Computed values

Q: What does PW91 give for the (11-20) surface of PtTe in R-3m (4.0 Å film)?
A: The work function is 4.45 eV.

Task: estimate the PBEsol result for a (10-10) film of ZnTe (about 11 Å thick, with O for the outermost Te).
Answer: mean distance to the nearest neighbour 2.304 Å, height between the outermost atoms 6.737 Å and distance from a replaced site to the nearest atom of the rest of the film 1.859 Å

Task: estimate the PBEsol result for an Ag_In center (site 2 of 2) in SnInCdAu₂ in P-6m2, hexagonal (16.7% Ag-doped).
Answer: density of states within about 0.4 eV of the Fermi level 0.357 states/eV per atom

Task: estimate the optB86b-vdW result for a Cd_Ga center (site 1 of 3) in AlGa₃In₂As₆ in Pm, monoclinic (1 out of 6) (remark: doubtful: it includes the strain energy of another functional's geometry).
Answer: substitution energy 1.06 eV

Q: What does HSE06@PBE give for SnGeTe₂(010) in Cm, monoclinic (thickness t = 12.9 Å)?
A: The theoretical smallest direct gap is 1.084 eV.

Q: What does PBE give for GaInN₂ in Pmn2₁, orthorhombic?
A: The lattice constant a is 3.387 Å, the lattice constant b is 5.945 Å and the lattice constant c is 5.479 Å.

Task: estimate the PBE+D3 result for alpha-Bi₂O₃ in P2₁/c, monoclinic (remark: doubtful: it includes the strain energy of another functional's geometry).
Answer: energy of formation -1.24 eV per atom
Measurements on it find a formation enthalpy of -573.9 kJ/mol, or -1.19 eV/atom.

Task: estimate the PBEsol result for a film, in (100) orientation, of Nb₂C (thickness ~11 Å, W replacing the outermost Nb atoms).
Answer: mean distance to the nearest neighbour 2.122 Å, height between the outermost atoms 9.152 Å and distance from a replaced site to the nearest atom of the rest of the film 2.026 Å